formula & space group & system & theory & remark & isotropic ¹¹⁵In hyperfine coupling a [MHz] & axial ¹¹⁵In hyperfine coupling b (A∥ = a + 2b) [MHz] \\
\hline
bixbyite In₂O₃ & - & Co_In defect, charge -1, spin 3/2, on the In site with 6 O at a mean 2.19 Å, about C2 symmetry, nucleus: In with 6 O at 2.15 to 2.24 Å, 3.32 Å from the atom with the most spin, mean of 2 alike & r2SCAN on HSE06 geometries & rough, as it's sensitive to the k-mesh; the isotropic part lacks core polarization & -12.1 & 0.33 \\
InGaZnO₄ & P2/m & W_In–Zn_Ga complex, Ga and Zn ordered in rows, charge 0, spin 1, on the In site with 6 O at a mean 2.19 Å, about Cs symmetry, nucleus: In with 6 O at 2.14 to 2.21 Å, 3.32 Å from the atom with the most spin, mean of 2 alike & PBEsol on HSE06 geometries & sensitive to the k-mesh; the isotropic part lacks core polarization & 461 & 3.07 \\